Simulation summary

compound & space group & functional & remark & E_f [eV per atom] \\
\hline
Ca₂LaBiO₆ & No. 12 & vdW-DF2 & - & -2.65 \\
Ba2Co3IrAs4 & C222 & DFT-r2SCAN & - & -0.68 \\
Pt2CuGa & Fm-3m & BEEF-vdW & - & -0.42 \\
Sc₂YN₃ & No. 71 & DFT-r2SCAN & - & -2.10 \\
Zr₅Cr & No. 65 & PET-OMat-S (machine-learned potential) & doubtful: it relaxed to a cell whose proportions differ from the given one's by over 8% & 0.10 \\
WNbC₂ & No. 160 & DFT-HSE06 & - & -0.25 \\
MgNb₂Ni₃ & No. 123 & DFT (LDA) & doubtful: it includes the strain energy of another functional's geometry & -0.16 \\
Li₂InGaSe₄ & No. 82 & SOGGA11 & doubtful: it includes the strain energy of another functional's geometry & -0.79 \\